Calculated properties

Calculations on Ti3TaC (titanium tantalum carbide) in Pm-3m with MACE-MPA-0 (machine-learned potential) yield a vL (polycrystal) of 5.461 km/s, a polycrystalline shear wave velocity of 2.722 km/s and an elastic Debye temperature θD of 370.9 K.
Calculations on Sr4BaN2S2 in C2/m with PBEsol yield a vL (polycrystal) of 4.450 km/s, a polycrystalline shear wave velocity of 2.409 km/s and an elastic Debye temperature θD of 272.9 K.
With PET-OMAD-S (machine-learned potential), we obtain for GaBa2SbO6 in Fm-3m a vL (polycrystal) of 6.062 km/s, a polycrystalline shear wave velocity of 3.504 km/s and an elastic Debye temperature θD of 491.6 K.
With PBEsol, we obtain for intermetallic SrCuZn2Sn in Imm2 a vL (polycrystal) of 3.978 km/s, a polycrystalline shear wave velocity of 2.168 km/s and an elastic Debye temperature θD of 263.4 K.
Calculations on ordered Ga0.25Al0.75As0.5P0.25Sb0.25 in Cm with PET-OMat-S (machine-learned potential) yield a vL (polycrystal) of 5.383 km/s, a polycrystalline shear wave velocity of 3.090 km/s and an elastic Debye temperature θD of 352.2 K.
With PBEsol, we obtain for intermetallic MnMo2Al3 in Cmmm (remark: not the ground state) a vL (polycrystal) of 6.397 km/s, a polycrystalline shear wave velocity of 3.348 km/s and an elastic Debye temperature θD of 460.3 K.
With PET-MAD-S 1.6 (machine-learned potential), we obtain for AlGa4InNP5 in Cm a vL (polycrystal) of 6.018 km/s, a polycrystalline shear wave velocity of 3.460 km/s and an elastic Debye temperature θD of 425.8 K.
Calculations on intermetallic IrRh7 in Fm-3m with PET-MAD-S 1.6 (machine-learned potential) yield a vL (polycrystal) of 5.794 km/s, a polycrystalline shear wave velocity of 3.376 km/s and an elastic Debye temperature θD of 464.7 K.
With PBEsol, we obtain for intermetallic Nb3Ti2Mo in Amm2 a vL (polycrystal) of 5.141 km/s, a polycrystalline shear wave velocity of 1.960 km/s and an elastic Debye temperature θD of 259.1 K.
Calculations on Pt7Ag in Fm-3m with PBEsol yield a vL (polycrystal) of 4.311 km/s, a polycrystalline shear wave velocity of 2.017 km/s and an elastic Debye temperature θD of 273.2 K.
Calculations on ordered ThNBr0.75Cl0.25 in I4mm with PBEsol yield a vL (polycrystal) of 3.795 km/s, a polycrystalline shear wave velocity of 2.202 km/s and an elastic Debye temperature θD of 267.5 K.
Calculations on WSe3 in Im-3 with PBEsol yield a vL (polycrystal) of 4.612 km/s, a polycrystalline shear wave velocity of 2.756 km/s and an elastic Debye temperature θD of 325.8 K.
With PBEsol, we obtain for AgCu3Rb2Fr2Te4 in Cm a vL (polycrystal) of 3.002 km/s, a polycrystalline shear wave velocity of 1.711 km/s and an elastic Debye temperature θD of 177.3 K.
Calculations on intermetallic MnPt5 in Cmmm with PBEsol yield a vL (polycrystal) of 4.425 km/s, a polycrystalline shear wave velocity of 2.180 km/s and an elastic Debye temperature θD of 297.4 K.
With HISS, we obtain for intermetallic Pt6MgAl in Fm-3m a vL (polycrystal) of 4.638 km/s, a polycrystalline shear wave velocity of 2.417 km/s and an elastic Debye temperature θD of 329.0 K.
With PBEsol, we obtain for intermetallic Ca2Pt2Ga in Immm a vL (polycrystal) of 4.033 km/s, a polycrystalline shear wave velocity of 2.115 km/s and an elastic Debye temperature θD of 256.6 K.
With PBEsol, we obtain for intermetallic Sc2Mn2CoNi3 in Fmmm (remark: doubtful: it relaxed to a cell whose proportions differ from the given one's by over 8%) a vL (polycrystal) of 5.617 km/s, a polycrystalline shear wave velocity of 2.829 km/s and an elastic Debye temperature θD of 400.7 K.
With PBEsol, we obtain for Ru2Mo2VTi3N4 in C2 (remark: doubtful: it relaxed to a cell whose proportions differ from the given one's by over 8%) a vL (polycrystal) of 7.020 km/s, a polycrystalline shear wave velocity of 3.820 km/s and an elastic Debye temperature θD of 563.7 K.
Calculations on ZnOsNa2C6N6 in Fm-3m with MACE-MPA-0 (machine-learned potential) yield a vL (polycrystal) of 5.730 km/s, a polycrystalline shear wave velocity of 1.986 km/s and an elastic Debye temperature θD of 252.4 K.
Calculations on intermetallic VPd2Ag in Fmmm with PBEsol yield a vL (polycrystal) of 5.143 km/s, a polycrystalline shear wave velocity of 2.667 km/s and an elastic Debye temperature θD of 363.3 K.
With PBEsol, we obtain for ordered Al0.5Ga0.5SiO3 in P31m a vL (polycrystal) of 8.177 km/s, a polycrystalline shear wave velocity of 4.501 km/s and an elastic Debye temperature θD of 662.9 K.
Calculations on intermetallic Nb2MoRu in Fm-3m with PET-OMAD-S (machine-learned potential) yield a vL (polycrystal) of 5.896 km/s, a polycrystalline shear wave velocity of 3.058 km/s and an elastic Debye temperature θD of 405.7 K.
With PBEsol, we obtain for intermetallic BaCuZn2Ga in Imm2 a vL (polycrystal) of 3.270 km/s, a polycrystalline shear wave velocity of 1.292 km/s and an elastic Debye temperature θD of 159.6 K.
With PET-OMAD-S (machine-learned potential), we obtain for Mg6ZnAl in Pm-3 a vL (polycrystal) of 5.626 km/s, a polycrystalline shear wave velocity of 3.302 km/s and an elastic Debye temperature θD of 399.6 K.